Within r²SCAN+rVV10, monoclinic BaTeF in C2/m, monoclinic is found to have a m*h,b of 0.78 mₑ, a m* of holes at 2° from the a-axis of 1.8 mₑ and a hole effective mass at 2° from the normal to the ab plane of 19 mₑ. Within DFT-r2SCAN, orthorhombic RbBaPdF6 in Imma, orthorhombic is found to have a hole mass along the a-axis of 0.71 mₑ. francisite-type BiCu3O2(SeO3)2Br was studied in r²SCAN+rVV10, where its m*h,b equals 1.6 mₑ, its hole mass along the a-axis equals 1.9 mₑ and its mh* (∥ c) equals 3.7 mₑ. Within DFT-r2SCAN, monoclinic NaBe2InF8 in C2/m, monoclinic is found to have a m*h,b of 3.4 mₑ and a hole effective mass at 6° from [101] of 19 mₑ. Within r²SCAN+rVV10, RbAg2PSe4 in I-42m is found to have a hole effective mass in the ab plane of 0.46 mₑ and a mh* (∥ c) of 0.60 mₑ. Within r²SCAN+rVV10, trigonal PtIrI6Br in P312, trigonal is found to have a hole effective mass in the ab plane of 0.57 mₑ and a mh* (∥ c) of 0.37 mₑ. tetragonal CrMoO4F in P4/nmm, tetragonal was studied in r²SCAN+U, where its hole effective mass in the ab plane equals 2.6 mₑ and its mh* (∥ c) equals 7.6 mₑ. Ge2WF8 in P-1 was studied in r²SCAN+U+rVV10, where its effective mass of holes at 12° to the ac-plane normal equals 14 mₑ and its hole mass 24° off the bc-plane normal equals 49 mₑ.